compound; space group; case; theory; remark; result; experimental value
Ga₇AlS₈; P3m1; -; DFT-LDA; -; orientationally averaged effective hole mass (harmonic average) 0.489 m_0; -
Mn₃FeNi₂; P4/mmm; -; BLYP; doubtful: the cells may be in different spin or electronic states, so their differences needn't come from the stated change; total magnetic moment per atom 2.40 μB per atom; -
GaAlAsSb; Pmc2₁; -; PET-MAD-S 1.6+D3(BJ) (machine-learned potential); -; Debye temperature derived from elastic moduli 303.9 K; -
Ru₂Ga₃; I4/mmm; -; r²SCAN; -; V/N 13.8 Å³/atom; -
BN; Fmm2; -; G0W0+BSE; -; refractive index n at 589 nm with electron-hole interaction 2.024; BN (zincblende, F-43m): refractive index = 2.117 (visible range)
Na2HgCl4; Cmmm; -; GGA-PBEsol; -; "G_VRH 9.14 GPa; VRH Young's modulus 23.23 GPa; maximum phonon frequency at Γ (simulation cell) 205.6 1/cm; VRH Poisson's ratio 0.271; polycrystalline longitudinal sound velocity 2.822 km s⁻¹; isotropic aggregate VS 1.581 km s⁻¹"; -
MgLu₂GeO₆; R3; ε_biax = -1.2% in the (0001) plane; SevenNet-0 (machine-learned potential); -; V/N 11.4 Å³/atom; -
CsRb₃TeSe; I2₁2₁2₁; -; N12; -; electron band mass 0.32 m_0; -
Rh₃NiGa₂; P2/m; at the lattice parameters of Rh₃PtGa₂; r²SCAN; -; total magnetic moment per atom 0.22 μB per atom; -
W₄Si₇Ge; Imm2; -; vdW-DF3-opt1; -; "density of electronic states g(E) within roughly 0.4 eV on either side of the Fermi level 0.148 states/eV per atom; mixing energy relative to WSi₂ and WGe₂ in the I4/mmm structure 8.010 meV atom⁻¹"; -
W3Ta8Mo; Immm; at 8 GPa; r²SCAN; without LO-TO splitting; maximum zone-center phonon frequency (no LO-TO splitting) 228 1/cm; -
Y₂InCu₃O₆; C2/m; -; RS-DDH; -; computed VBM–CBM gap 3.66 eV; -
Li₂AgAuTiS₄; I222; -; PBEsol+SOC; doubtful: it includes the strain energy of another functional's geometry; enthalpy of formation -0.90 eV atom⁻¹; -
MgNbZnNi; F4̄3m; -; r²SCAN; -; "density 6.737 g/cm³; mean nearest-neighbour (NN) spacing 2.683 angstrom; cell parameter a 6.196 angstrom; average of the 8 shortest interatomic distances from the Zn site 2.683 angstrom"; -
Ti2Mo2S5Te3; P3m1; +0.75% uniaxial strain along [1-100]; r²SCAN+D3(BJ)-ATM; -; V/N 21.5 Å³/atom; -
TiMoGe; P4/nmm; -; HSE; -; enthalpy of formation -0.18 eV atom⁻¹; -